Simulation summary

Formula & Space group & Case & Method & Remark & O 1s core-level shift relative to the same site in the perfect crystal [eV] & ΔE$_B$(O 1s) relative to the perfect-crystal O site average [eV] & Initial-state component of the oxygen 1s XPS chemical shift, referenced to the same crystallographic site in the defect-free host [eV] & Screening contribution to the O 1s binding-energy shift with respect to the corresponding site in the pristine crystal [eV] \\
\hline
indium gallium zinc oxide & P2/m, monoclinic & point defect Y$_\text{Ga}$, Ga and Zn ordered in rows, charge 0, atom: O with 1 Ga at 1.86 Å, 2 Zn at 1.95 to 2.29 Å and 1 Y at 2.14 Å, 2.1 Å from the defect & r2SCAN ΔSCF & such values missed their lab check & -0.31 & -0.05 & -0.35 & 0.04 \\